crystal  case  theory  remark  defect segregation energy with respect to bulk CoSi2 (negative = bound) [eV]
diffusion of the pair of substitutional S and a vacancy on Si sites along the coincidence interface of Si-terminated CoSi2(111) with Ta-terminated WC-type TaN(0001)  surface cell ratio 7:12, misorientation 10.9°, ε1 = -2.2% and ε2 = -2.2% in TaN  r²SCAN  this method missed its lab check; an idealized interface  -1.89